First-principles data

formula  space group  theory  calculated least direct gap [eV]
trigonal Sc$_2$Mg$_2$Se$_5$  P-3m1  r2SCAN+rVV10  1.63